Computed values

vdW-DF-C09 run on orthorhombic ordered MoS1.5Te0.5 (Pmm2), Bi substituting for Mo (site 4 of 4), site fraction 1/8 (remark: doubtful: it includes the strain energy of another functional's geometry) finished: ΔE_sub = 5.3 eV
MACE-MPA-0 (machine-learned potential) run on tetragonal ordered Cd0.2Zn0.8O (I-4m2), Bi substituting for Cd, site fraction 1/5 finished: ΔE_sub = 0.9 eV
optB88-vdW run on rhombohedral S2Ta (R-3m), Sn substituting for Ta, site fraction 1/8 (remark: doubtful: it includes the strain energy of another functional's geometry) finished: ΔE_sub = 3.1 eV
rev-vdW-DF2 run on orthorhombic CdSe (Pmmn), As substituting for Se (site 1 of 2), site fraction 1/12 (remark: doubtful: it includes the strain energy of another functional's geometry) finished: ΔE_sub = 1.8 eV
DFT-PBEsol run on K2Ca2PAs (P4mm), S substituting for As, 1 in 4 finished: ΔE_sub = -0.7 eV
DFT-HSE06 run on tetragonal As2In4PSb (I-4), Si substituting for As (site 2 of 2), site fraction 1/8 finished: ΔE_sub = 1.9 eV
PET-OMat-S (machine-learned potential) run on hexagonal Rh3W (P63/mmc), Fe substituting for W, site fraction 1/6 finished: ΔE_sub = 1.0 eV
BEEF-vdW run on orthorhombic Pd3S (Cmcm), Sb substituting for Pd (9-fold site), site fraction 1/24 (remark: doubtful: it includes the strain energy of another functional's geometry) finished: ΔE_sub = 0.5 eV
mBEEF run on ScTaCr4 (F-43m), Zr substituting for Sc, 1 in 4 finished: ΔE_sub = -0.4 eV
PET-OMat-S (machine-learned potential) run on rhombohedral BLa2Pd6 (R-3m), C substituting for B, site fraction 1/4 finished: ΔE_sub = 2.1 eV
DFT-HSE06 run on tetragonal GeHf2 (I4/mcm), Au substituting for Hf, site fraction 1/16 finished: ΔE_sub = 2.2 eV
r2SCAN+D3(BJ)-ATM run on trigonal Bi5SbTe9 (P3m1), Zr substituting for Bi (site 4 of 5), site fraction 1/15 finished: ΔE_sub = -1.3 eV
r2SCAN+rVV10 run on trigonal Ba6NiPt (P-31c), Co substituting for Pt, site fraction 1/4 finished: ΔE_sub = 3.6 eV
DFT-HSE06 run on face-centered tetragonal In, substitutional Hg impurity, site fraction 1/32 finished: ΔE_sub = 0.0 eV
BEEF-vdW run on MnAl6 (Cmcm), In substituting for Mn, 1 in 4 (remark: doubtful: it includes the strain energy of another functional's geometry) finished: ΔE_sub = 3.8 eV
vdW-DF2 run on C15 NbCr2 (Fd-3m), Ir substituting for Cr, 1 in 16 finished: ΔE_sub = -0.8 eV
DFT-PBEsol run on tetragonal BH4Na (P42/nmc), Zn substituting for B, site fraction 1/8 finished: ΔE_sub = 4.3 eV
DFT-r2SCAN run on zinc-blende HgSe, Ir substituting for Hg, site fraction 1/16 finished: ΔE_sub = 2.0 eV
DFT-r2SCAN run on trigonal Ba5Co5O14 (P-3m1), La substituting for Ba (6-fold site), site fraction 1/5 finished: ΔE_sub = -2.1 eV
PET-OMat-S (machine-learned potential) run on tetragonal Hf4NiSi (I422), Mn substituting for Ni, site fraction 1/4 finished: ΔE_sub = 0.8 eV
DFT-HSE06 run on V3Mo3Si2 (R32), Sb substituting for Si, 1 in 8 finished: ΔE_sub = 1.5 eV
DFT-HSE06 run on cubic Ca3GaO (Pm-3m), Ge substituting for Ga, site fraction 1/8 (remark: doubtful) finished: ΔE_sub = -0.8 eV
DFT-r2SCAN run on orthorhombic Mg3O8V2 (Cmce), Ca substituting for Mg (site 2 of 2), site fraction 1/6 (remark: doubtful) finished: ΔE_sub = -0.4 eV
PET-OMat-S (machine-learned potential) run on MnTi3C2As2 (P3m1), N substituting for C (next to 3 Mn and 3 Ti), 1 in 8 finished: ΔE_sub = -1.1 eV